Calculated properties

Rb<sub>6</sub>HgSe<sub>4</sub>(10-10) surface (No. 186), Rb-terminated, with 2 Rb beneath, from the bulk band edges by HSE06 → conduction band minimum below the vacuum level 1.07 eV
Sr<sub>2</sub>MgAu<sub>4</sub>Al<sub>3</sub>(100) surface (No. 115), SrAu<sub>2</sub>Al<sub>2</sub>-terminated, with SrMgAu<sub>2</sub>Al beneath by r2SCAN → work function φ 3.69 eV